Computed values

Crystal; Space group; Theory; Remark; Formation energy from the elements [eV per atom]
Cd4HgSeTe4; Imm2; DFT-LDA; doubtful: it includes the strain energy of another functional's geometry; -0.31
NbTi; Cmmm; MACE-MPA-0 (machine-learned potential); doubtful: it relaxed to a cell whose proportions differ from the given one's by over 8%; 0.07
KScIn2I5Cl; P1; PET-MAD-S 1.6 (machine-learned potential); -; -1.34
Ag5CuHf6; Cmm2; DFT-LDA; doubtful: it includes the strain energy of another functional's geometry; -0.12
Cd2InAl3O8; R-3m; DFT-LDA; -; -2.66
K6B2AsP3; P1; r²SCAN; -; -0.54
ScRbGeBr6; P312; LAK; -; -1.66
NiPtCo4; P6/mmm; r²SCAN; -; -0.05
inverse Heusler GaNiFe2; -; optB88-vdW; -; -0.16
Cr6AlGe; Pm-3; r2SCAN+rVV10; doubtful: the reference from which the result counts may be unsound; 0.07
TaTiRu6; P4/mmm; BEEF-vdW; -; -0.19
LaLuCo2Si2; Imma; r²SCAN; -; -0.66